Calculated properties

bare tetragonal SrTiO3(001), SrO-ended, etch step PF3(g) → F (on 3 Sr and 1 Ti) + PF2 (on 1 O and 2 Sr) (PF3 breaking its P-F bond), 1.21 nm² cell by ωB97M-V//r²SCAN+rVV10 (remark: not checked against measurements; the path starts from an adduct; the saddle covers only a later part of the step; the saddle covers only part of the step; the saddle may be that of another motion) -> reverse activation energy 0.33 eV
near-interface C dangling bond with three Si neighbours in SiO$_2$ on the polar 4H-SiC surfaces, 0.8 Å into the 4H-SiC from interface 2, the C face, (000-1), of 4H-SiC against SiO2, total charge 0, reaction: C-F + H2O → C-OH + HF by r²SCAN+rVV10 (remark: one path at one site in one model; an end point may not be fully relaxed; not checked against measurements) -> reverse activation energy 3.81 eV
Si dangling bond back-bonded to three Si atoms near the Al$_2$O$_3$/Si(001) interface, 0.5 Å into the Si from interface 2, the lower (001) face of Si against Al2O3, total charge 0, reaction: Si• + HF → Si-F + H by RPBE (remark: one path at one site in one model; the released atom ends up bonded, not free; an end point may not be fully relaxed; more than one step, with one saddle converged; the path dips below its end; the products have a lower arrangement; not checked against measurements) -> reverse activation energy 0.53 eV
a Ga dangling bond (backed by three N) near the interface of SiO2 on the polar faces of GaN, 0.7 Å into the GaN from interface 1, the Ga face, (0001), of GaN against SiO2, total charge 0, reaction: among the atoms of Ga• + HCl, a step that breaks O-H and forms Ga-Cl by LC-ωPBE (remark: one path at one site in one model; a more direct path may be much lower; an end point may not be fully relaxed; the end is hardly a minimum; the products have a lower arrangement; no saddle lies above both ends; not checked against measurements) -> reverse activation energy 0.00 eV
dimerized Si(100)-(2×1) with one terminal Si-Cl bond per dimer atom, etch step (*Si)2(*SiCl)SiCl + NH3(g) → (*Si)2(*SiCl)Si(NH2) + HCl(g) (NH3 replacing Cl), supercell cross-section 1.18 nm² by HSE06-D3(BJ)//r²SCAN+rVV10 (remark: r2SCAN+rVV10 missed its lab check on barriers; a higher saddle may lie on the way; the saddle covers only a later part of the step; the saddle covers only part of the step) -> E$_a$,rev (from adsorbed products) 0.20 eV
unsaturated Ga bond with As_2O back-bonds near the interface of Al$_2$O$_3$ on cation-terminated In$_{0.5}$Ga$_{0.5}$As(001), 0.5 Å into the In0.5Ga0.5As from interface 2, the lower cation-terminated (001) face of In0.5Ga0.5As against Al2O3, total charge 0, reaction: Ga-H → bare Ga + H in a nearby bond by RPBE (remark: one path at one site in one model; the bonds that change differ from those named; the products have a lower arrangement; not checked against measurements) -> reverse activation energy 0.22 eV, ΔE = E$_{final}$ − E$_{initial}$ 0.73 eV
low-cristobalite SiO$_2$(101) with 4.9 single silanol groups per square nanometre, reaction O-H* + Hf(NEtMe)4 → O-Hf(NEtMe)3* + HNEtMe (first ligand exchange), periodic surface cell, 1.63 nm² by rev-vdW-DF2//r²SCAN+rVV10 (remark: r2SCAN+rVV10 missed its lab check on barriers; a barrierless path may exist; a lower path may exist; other bonds change too) -> E$_a$,rev (from adsorbed products) 1.62 eV, overall kinetic barrier for reaction and desorption (largest cumulative climb between any state and a later one) 0.35 eV
clean (001) surface of germanium with 2×1 periodicity, reaction GaCl3(g) → GaCl2* + Cl* (dissociative adsorption; the two halves go to opposite ends of two neighbouring dimers) at whichever two nearby dimer atoms give the lowest path (bare Ge and bare Ge), periodic surface cell, 2.56 nm² by HSE06-D3(BJ)//r²SCAN+rVV10 (remark: r2SCAN+rVV10 missed its lab check on barriers; a higher saddle may lie on the way; a lower path may exist; other bonds change too) -> reverse activation energy 0.70 eV